The (10-12) facet of SrPd6Sn4 in P-6m2 was studied in r2SCAN+rVV10, where its surface energy equals 1.26 J/m2.
The (1 0 0) facet of Li6Au in Cmcm was studied in DFT (PBEsol), where its surface energy equals 0.55 J/m2.